Simulation summary

CH$_{3}$CHCH/Mo(110) | rev-vdW-DF2 (remark: some starts fell apart, so it may be short-lived) | shortest bond from adsorbate C to surface Mo: 2.21 Å | shortest bond from adsorbate H to surface Mo: 1.98 Å | longest C-H bond length within the adsorbate: 1.17 Å | longest C-C bond length within the adsorbate: 1.52 Å
CO* on Si-terminated Mo$_{3}$Si(110) | rev-vdW-DF2 | shortest bond from adsorbate C to surface Mo: 2.02 Å | C-O bond length within the adsorbate: 1.16 Å